1. Ge(100)-(2×1), with one H on each dimer atom, after adsorbing 12.5 O per nm², removal of one surface atom as Ge(g), 1.28 nm² cell: RPBE//r²SCAN+rVV10 (remark: not checked against measurements; a rebuilt layer, which a real surface needn't reach; an upper bound) energy of removal at the most favourable site found, using surface ligands where any are needed 5.28 eV
2. 4H-SiC(0001):H (1 ML H on the top Si layer) after substitution of 6.1 H nm⁻² by Br, removal of one surface atom as SiBr(g), 0.98 nm² surface cell: rev-vdW-DF2//r²SCAN+rVV10 (remark: not checked against measurements; an upper bound; on the hexagonally stacked one of this polytype's two terraces) energy of removal at the most favourable site found, using surface ligands where any are needed 8.63 eV